Simulation summary

| formula | symmetry | system | theory | remark | relative resistivity change in a transverse magnetic field (orbital effect, averaged over three axes, B times mean free path of 100 T nm) [%] | relative resistivity change in a transverse magnetic field (orbital effect, averaged over three axes, B times mean free path of 1000 T nm) [%] | longitudinal orbital MR ratio [ρ(B) − ρ(0)]/ρ(0) at Bℓ = 100 T nm, three-axis mean [%] | longitudinal orbital MR ratio [ρ(B) − ρ(0)]/ρ(0) at Bℓ = 1000 T nm, three-axis mean [%] |
|---|---|---|---|---|---|---|---|---|
| AlB2-type BaGa₂ | P6/mmm | r2SCAN structure | r²SCAN + Boltzmann transport with a constant mean free path | not checked against measurements | 1.0 | 25 | 0.24 | 8.7 |
| h-zirconium ruthenium phosphide | P6̄2m | r2SCAN structure | r²SCAN with spin–orbit coupling + Boltzmann transport with a constant mean free path | not checked against measurements | 2.5 | 56 | 1.2 | 26 |
| hexagonal MoSn₂ | P6₂22 | r2SCAN structure | r²SCAN + Boltzmann transport with a constant mean free path | not checked against measurements | 2.3 | 74 | 0.83 | 17 |
| hexagonal SnNb₃S₆ | P6₃22 | r2SCAN structure | HSE06 + Boltzmann transport with a constant mean free path | not checked against measurements | 0.76 | 38 | 0.022 | 0.23 |